DFT results

Be16Si16As31N [C2] was studied in r2SCANh, where its net moment equals 0.0 μB/atom.
spinel MgRh2O4 [Fd-3m] was studied in HSE06, where its calculated least direct gap equals 3.12 eV.